According to HSE06 hybrid DFT, oxygen at an interstitial site in cubic CdTe has a shortest O–Te bond length, q = 0 of 1.92 Å and a shortest O–Cd bond length, q = -2 of 2.23 Å.